First-principles data

1. RaMgAcTaO6 (R-3m): DFT (r2SCAN) net spin moment 0.0 μB/atom
2. TbCuZn (Imm2): DFT (r2SCAN) volume per atom 19 Å^3/atom